{"formula": "tetragonal MgIr₈", "sg": "I4/mmm", "xc": "GFN1-xTB (tight binding)", "minimum optical phonon frequency ω_min at the Γ point (imaginary modes negative) [cm^-1]": -108.6}
{"formula": "monoclinic C₆Cl₂N₂S₄", "sg": "P2₁/c", "xc": "r2SCAN+D3(BJ)", "shortest center-to-vertex distance in the S coordination polyhedron [angstrom]": 1.627, "distance from S to its farthest first-shell neighbor [angstrom]": 1.731}
{"formula": "La4Ge2SSe", "sg": "Cmmm", "case": "at 0.5 GPa", "xc": "HSE06 hybrid DFT", "V/N [A^3/atom]": 28.5}
{"formula": "monoclinic TiWNi₂Si₂", "sg": "P2₁/m", "xc": "DFT-LDA", "remark": "doubtful: it includes the strain energy of another functional's geometry", "E_f [eV per atom]": -0.68}
{"formula": "monoclinic C₃H₅ClN₂S", "sg": "P2₁/c", "xc": "r2SCAN+rVV10", "V/N [A^3/atom]": 12.0}
{"formula": "Li2SiSeO6", "sg": "R3", "xc": "DFT-LDA", "directionally averaged hole effective mass (harmonic mean) [m_0]": 2.672}
{"formula": "VMnFeAl", "sg": "F-43m", "xc": "MACE-MPA-0 (machine-learned potential)", "GH [GPa]": 96.31, "modulus of elasticity (Hill average) [GPa]": 246.9, "stiffness matrix element C11 [GPa]": 295.0, "stiffness matrix element C12 [GPa]": 135.2, "stiffness matrix element C44 [GPa]": 109.1, "Poisson's ratio (Voigt–Reuss–Hill average)": 0.282}
{"formula": "orthorhombic Al₂PAs", "sg": "Pmn2₁", "case": "+1.2% uniaxial strain along [010]", "xc": "GW (G0W0@HSE06)", "calculated smallest direct gap [eV]": 2.522}